| crystal | symmetry | system | method | density of states N(E) averaged over approximately E_F ± 0.2 eV [states/eV per atom] |
|---|---|---|---|---|
| orthorhombic C4CrMo3 | Imm2, #44 | - | LDA | 0.264 |
| RhPdZnAl | P4mm | (110) surface, 4.3 Å film | r²SCAN | 0.371 |